Q: What does DFT-HSE06 give for a selenium-on-sulfur substitution (site 2 of 3) in Sr2SiS4 [P2_1/m] (sublattice concentration 1/16)?
A: The substitution energy is 0.29 eV.

Task: estimate the MACE-MPA-0 (machine-learned potential) result for a palladium-on-aluminum substitution in 211 MAX phase V2AlC (sublattice concentration 1/8).
Answer: substitution energy 0.17 eV

Q: What does DFT-PBEsol give for Ge substituting for Ga in Ca3GaO [Pm-3m] (1 in 8) (remark: doubtful)?
A: The substitution energy is -0.89 eV.

Task: estimate the DFT-HSE06 result for a copper-on-gold substitution (next to 4 Au and 8 Pd) in TiPd4Au3 [C2/m] (sublattice concentration 1/12) (remark: doubtful: it includes the strain energy of another functional's geometry).
Answer: substitution energy 0.00 eV

Q: What does DFT (LDA) give for a cadmium-on-indium substitution (site 1 of 2) in In2AlAs3 [P6_3mc] (sublattice concentration 1/16) (remark: doubtful: it includes the strain energy of another functional's geometry)?
A: The substitution energy is 0.71 eV.

Task: estimate the SevenNet-0 (machine-learned potential) result for a silicon-on-germanium substitution in BaNiGe [Pnma] (sublattice concentration 1/8).
Answer: substitution energy 0.17 eV

Q: What does PET-OMat-S+D3(BJ) (machine-learned potential) give for Bi substituting for Sb in SrBeSbH [P3m1] (1 in 9)?
A: The substitution energy is 0.59 eV.

Q: What does r²SCAN+rVV10 give for a germanium-on-aluminum substitution in L21 NbCo2Al (sublattice concentration 1/8)?
A: The substitution energy is 0.49 eV.

Task: estimate the MS0 result for Sb substituting for Sn in SnGe5Si2 [Pmm2] (1 in 4) (remark: doubtful: it includes the strain energy of another functional's geometry).
Answer: substitution energy 0.86 eV

Task: estimate the N12 result for a magnesium-on-silver substitution in NbAgIn2 [P4/mmm] (sublattice concentration 1/8) (remark: doubtful: it includes the strain energy of another functional's geometry).
Answer: substitution energy 0.11 eV

Q: What does PET-OMAD-S (machine-learned potential) give for a gallium-on-hafnium substitution in HfSi2 [C2/c] (sublattice concentration 1/10)?
A: The substitution energy is 3.68 eV.

Task: estimate the r²SCAN+rVV10 result for a lead-on-silicon substitution in ScPd5Si [P4/mmm] (sublattice concentration 1/4).
Answer: substitution energy 2.64 eV

Task: estimate the DFT-r2SCAN result for Sn substituting for Zn (site 4 of 7) in MgZn7O8 [R3m] (1 in 21).
Answer: substitution energy 1.97 eV

Q: What does r²SCAN-L give for a lutetium-on-scandium substitution (next to 2 In and 10 Sc) in Sc7In [Fm-3m] (sublattice concentration 1/28) (remark: doubtful: it includes the strain energy of another functional's geometry)?
A: The substitution energy is 0.06 eV.

Task: estimate the DFT-r2SCAN result for La substituting for Mo in A15 Mo3Si [Pm-3n] (1 in 24).
Answer: substitution energy 3.81 eV

Task: estimate the DFT-PBEsol result for a silicon-on-indium substitution (next to 12 Cu, 3 In and 1 Mg) in MgCu8In3 [P3m1] (sublattice concentration 1/9).
Answer: substitution energy 0.63 eV

Task: estimate the DFT-HSE06 result for a bismuth-on-selenium substitution (site 1 of 2) in BeZnSe2 [Pna2_1] (sublattice concentration 1/16).
Answer: substitution energy 3.73 eV

Task: estimate the WC result for a vanadium-on-chromium substitution in hexagonal CrSi2 (sublattice concentration 1/9) (remark: doubtful: it includes the strain energy of another functional's geometry).
Answer: substitution energy -0.34 eV

Q: What does DFT (LDA) give for a bromine-on-sulfur substitution in WSTe [F-43m] (sublattice concentration 1/16) (remark: doubtful: it includes the strain energy of another functional's geometry)?
A: The substitution energy is 0.71 eV.

Task: estimate the DFT-HSE06 result for an antimony-on-bismuth substitution in trirutile-type MgBi2O6 (sublattice concentration 1/8).
Answer: substitution energy -2.56 eV

Q: What does WC give for an arsenic-on-silicon substitution (site 2 of 2) in Ti4Pt4GeSi3 [I-42m] (sublattice concentration 1/6) (remark: doubtful: it includes the strain energy of another functional's geometry)?
A: The substitution energy is 1.12 eV.

Task: estimate the DFT-r2SCAN result for an arsenic-on-oxygen substitution (site 1 of 2) in Cu4O3 [I4_1/amd] (sublattice concentration 1/12).
Answer: substitution energy 4.04 eV

Q: What does revTPSS give for Sc substituting for Ga (site 2 of 2) in SrGa4O7 [C2/c] (1 in 8) (remark: doubtful: it includes the strain energy of another functional's geometry)?
A: The substitution energy is -3.32 eV.

Q: What does DFT-r2SCAN give for a manganese-on-iron substitution in FeAsO4 [C2] (sublattice concentration 1/4)?
A: The substitution energy is -0.61 eV.